Computed values

We ran DFT (r2SCAN) on wollastonite-type CaGeO3 and found that its crystal density is 3.69 g/cm^3, its energy relative to competing phases is 12 meV atom⁻¹ and its cohesive energy is 5.42 eV per atom. When it is measured, the density is 3.75 g/cm³ (wollastonite type).

When the cadmium zinc sulfide Cd2ZnS3 in No. 44 is calculated with r²SCAN+rVV10, the magnetic moment is 0.00 μ_B/atom.

When intermetallic Mg5Ag4Bi in No. 123 is calculated with Meep, on r²SCAN, the wire-grid polarizer extinction ratio at 193 nm is 3.1 dB and the wire-grid transmittance T at λ = 193 nm is 20 %.

We ran DFT (r2SCAN) on Y5Ge3C(0001) in No. 193 and found that its E_vac − E_F is 2.48 eV.

When the yttrium zirconium nitride YZr4N6 in No. 12 is calculated with DFT (r2SCAN), the difference in reflectivity between polarization directions at a wavelength of 633 nm is 1 points, the mean interband contribution to Im ε between 800 and 2500 nm is 3.8, the volume-normalized absorption cross-section of a small spherical particle in water, averaged over λ = 700–1350 nm is 16.0 μm² per μm³ and the volume-normalized absorption cross-section of a small spherical particle in water, averaged over λ = 400–700 nm is 7.0 μm² per μm³.

When 2H-AuAlO2 in No. 194 is calculated with DFT (r2SCAN), the maximum directional lattice thermal conductivity at 300 K from the Boltzmann transport equation with r2SCAN is 39.84 W m⁻¹ K⁻¹ and the r2SCAN isotope effect P = (κ_pure − κ_nat)/κ_nat on the lattice thermal conductivity at 300 K is 0.1 %.

When the (20-3) surface of Sb3Se4 in C2/m is calculated with r²SCAN+rVV10, the γ_surf is 0.21 J/m².

When the titanium tin oxide Ti6Sn2O in No. 139 is calculated with DFT (r2SCAN), the intermediate-to-maximum principal plasma frequency ratio is 0.81, the solar absorptivity of a planar surface is 44 %, the visible light transmittance of a film 200 nm thick is 0.00 %, the plasmonic FOM (−Re ε/Im ε) at 555 nm is 0.08, the reflectivity at 555 nm is 52 % and the difference in reflectivity between polarization directions at a wavelength of 555 nm is 1 points.